According to HSE06 on r2SCAN geometries, an In atom (neighbours O at 2.05, 2.14, 2.15 and 2.22 Å; nearest metal Zn at 2.91 Å; 2.17 Å from the defect) with the most spin in its sphere at an O vacancy with one H 3.1 Å away (charge 0; as H on metal; the missing O was bonded to 3 In and 1 Zn; the metals nearest to the vacant site are In at 1.8 Å, In at 2.2 Å, In at 2.2 Å, In at 3.4 Å and In at 3.5 Å) in amorphous InZnO_x (In/Zn = 2/1) (remark: not checked against measurements; a learned potential made the glass; the structure isn't a minimum in HSE06; this method's Ga and In couplings were 30 to 70% too small in two measured radicals; the isotropic part lacks core polarization; this form is never the stable one in HSE06) has a ¹¹⁵In hyperfine tensor average (A_xx + A_yy + A_zz)/3 of 1027 MHz, a ¹¹⁵In hyperfine coupling tensor principal component (smallest in magnitude) of 950 MHz, an A_mid(¹¹⁵In) (hyperfine principal value of intermediate magnitude) of 951 MHz and a principal hyperfine parameter A_ii of ¹¹⁵In (largest in magnitude) of 1181 MHz. At the LAK ΔSCF on r2SCAN geometries level, a Zr atom (bonded to 6 O at 2.07 to 2.25 Å and 1 F at 2.13 Å; bonded to the added F; 2.8 Å into the orthorhombic Hf0.5Zr0.5O2 from the electrode's outer plane that the polarization points towards) at F on O's site (2.4 Å into the orthorhombic Hf0.5Zr0.5O2 from the electrode's outer plane that the polarization points towards) in a stack of W(001)/o-Hf0.5Zr0.5O2/W(001) heterostructure with excess O at an areal density of 6.0 nm⁻² (remark: atoms' shifts narrowly missed their lab check; one small model of the interface; the stack has a lower, rebuilt form; without the defect, a final state screened by an electron from the metal, up to 1 eV under the poorly screened one; a final state screened by an electron from the metal, up to 1 eV under the poorly screened one) shows a Zr 3d BE shift vs. the same atom without the defect of 0.14 eV. At the PBEsol on HSE06 geometries level, a vacancy–Sr defect pair (Vac(O)–Sr(Zr)) in monoclinic zirconium dioxide (No. 14) (charge +1, spin 1/2, on the O site with 3 Zr at a mean 2.09 Å, about C1 symmetry, nucleus: Zr with 7 O at 2.02 to 2.38 Å, 2.34 Å from the atom with the most spin) (remark: this charge is never the stable one; the isotropic part is numerically unsure by about 3 MHz; the isotropic part lacks core polarization) shows an isotropic component of the ⁹¹Zr hyperfine tensor of 10.2 MHz. At the r2SCAN level, an O atom (bonded to 2 In and 1 Ga at 1.88 to 2.25 Å) in amorphous In-Ga-Zn oxide (In:Ga:Zn = 2:1:1) (defect-free, quenched sample 8) (remark: such values missed their lab check; a learned potential made the glass) shows a C_Q (e²qQ/h) of ¹⁷O of 3.34 MHz and an asymmetry η_Q of the quadrupole coupling tensor of 0.35. According to LC-ωPBE-D3(BJ)/SMD//B3LYP-D4 with no outer waters and a literature proton hydration energy, the aqueous equilibrium [Bi(C2H8NO)(OH)(H2O)5]³⁺ ⇌ [Bi(C2H7NO)(OH)(H2O)3]²⁺ + 2 H2O + H⁺ (ligand, in any protonation state: ethanolamine) (remark: the same calculation in ωB97M-V/SMD missed its lab check; the method's mean absolute error on like measurements is 4.1 log units) has an acidity constant pK_a at 25 °C of -3.1. At the HSE06 on r2SCAN geometries level, an In atom (bonded to 4 O; 3.25 Å from the defect) at an O vacancy with one H 4.0 Å away (charge -1; as H on metal; the missing O was bonded to 4 Zn; the metals nearest to the vacant site are In at 1.9 Å, Zn at 2.0 Å, Zn at 2.0 Å, Zn at 2.0 Å and In at 3.2 Å) in amorphous InZnO_x (In/Zn = 1/5) (remark: such values missed their lab check, which had only other elements; a learned potential made the glass; it may ionize in a larger cell; metals trap two of the electrons, and in HSE06 such forms are almost never as stable as charge +1) shows a ¹¹⁵In NMR quadrupolar coupling parameter C_Q of 174 MHz. According to r2SCAN, Si at the Σ5 (001) twist grain boundary in bcc Mo (substituting for Mo 0.4 Å from the boundary plane, one solute atom per 0.99 nm²) (remark: this method missed its lab check) has an impurity segregation energy with respect to the substitutional position in bulk Mo (negative = attractive) of -0.97 eV. According to HSE06, a Pd substitutional on Cd (Pd(Cd)) in zinc-blende cadmium sulphide (No. 216) has a lowest stable charge state of -1 e.